DFT results

[HSE] SrGe5(P2Se6)3 [Pc]: calculated band gap with spin-orbit coupling = 2.31 eV
[HSE] ordered Sn0.125Ge0.875B3 [Cm]: calculated band gap with spin-orbit coupling = 1.61 eV